Simulation summary

compound	symmetry	functional	result
Cu1 Ni1 Pt4	#123	DFT (r2SCAN)	Ni–Pt nearest-neighbor distance 2.60 angstrom; Pt–Cu nearest-neighbor distance 2.64 angstrom
Hf4NiSi	I422	DFT (r2SCAN)	Ni–Si nearest-neighbor distance 2.66 angstrom; Hf–Ni nearest-neighbor distance 2.75 angstrom
Ge2 Hf1 Zr2	#127	DFT (r2SCAN)	closest Ge–Ge contact distance 2.64 angstrom; Zr–Ge nearest-neighbor distance 2.76 angstrom; Hf–Ge nearest-neighbor distance 2.81 angstrom
Cu13 Mn1 S16 Sn3	#218	DFT (r2SCAN)	Cu–S nearest-neighbor distance 2.27 angstrom; Mn–S nearest-neighbor distance 2.29 angstrom; Sn–S nearest-neighbor distance 2.43 angstrom
Cu6 Rh1 Sr2 Zn1	#12	DFT (r2SCAN)	closest Cu–Cu contact distance 2.41 angstrom; Cu–Zn nearest-neighbor distance 2.44 angstrom; Rh–Cu nearest-neighbor distance 2.51 angstrom; Sr–Cu nearest-neighbor distance 3.08 angstrom
As4 Cu2 La3 Zn2	#164	DFT (r2SCAN)	Cu–As nearest-neighbor distance 2.41 angstrom; Zn–As nearest-neighbor distance 2.49 angstrom; La–As nearest-neighbor distance 3.13 angstrom; La–Cu nearest-neighbor distance 3.21 angstrom
ordered La3GeTe0.5Se1.5	#12	r2SCAN+rVV10	La–Ge nearest-neighbor distance 3.01 angstrom; La–Se nearest-neighbor distance 3.03 angstrom; La–Te nearest-neighbor distance 3.20 angstrom
Cu4 Hf1 Zn4	#139	DFT (r2SCAN)	closest Cu–Cu contact distance 2.53 angstrom; Cu–Zn nearest-neighbor distance 2.64 angstrom; Hf–Cu nearest-neighbor distance 2.70 angstrom
O6 Pb1 Pt1 Pu1	#163	DFT (r2SCAN)	Pt–O nearest-neighbor distance 2.02 angstrom; Pu–O nearest-neighbor distance 2.07 angstrom; Pb–O nearest-neighbor distance 2.51 angstrom
Hf2 In1 Ti3	#26	DFT (r2SCAN)	closest Ti–Ti contact distance 2.88 angstrom; Hf–Ti nearest-neighbor distance 2.94 angstrom; Ti–In nearest-neighbor distance 2.94 angstrom; Hf–In nearest-neighbor distance 3.02 angstrom
Al1 Ta1 V1	#74	DFT (r2SCAN)	closest V–V contact distance 2.49 angstrom; closest Al–Al contact distance 2.54 angstrom; Ta–Al nearest-neighbor distance 2.94 angstrom
C15H10Cl2N2O2	#2	r2SCAN+rVV10	H–N nearest-neighbor distance 1.03 angstrom; C–H nearest-neighbor distance 1.08 angstrom; C–O nearest-neighbor distance 1.23 angstrom; closest N–N contact distance 1.29 angstrom; C–N nearest-neighbor distance 1.33 angstrom; closest C–C contact distance 1.38 angstrom
Cs3 Pu2 Sc1 Te6	#12	r2SCAN+rVV10	Sc–Te nearest-neighbor distance 2.98 angstrom; Pu–Te nearest-neighbor distance 3.15 angstrom; Cs–Te nearest-neighbor distance 3.75 angstrom
Cd1 Cs1 F6 Y1	#74	DFT (r2SCAN)	Cd–F nearest-neighbor distance 2.16 angstrom; Y–F nearest-neighbor distance 2.16 angstrom; Cs–F nearest-neighbor distance 2.90 angstrom
Dy1 Ge2 Pt2	#129	DFT (r2SCAN)	Pt–Ge nearest-neighbor distance 2.41 angstrom; Dy–Ge nearest-neighbor distance 3.24 angstrom
Ca2 Ce1 N4 Zr1	#10	DFT (r2SCAN)	Zr–N nearest-neighbor distance 2.26 angstrom; Ce–N nearest-neighbor distance 2.38 angstrom; Ca–N nearest-neighbor distance 2.50 angstrom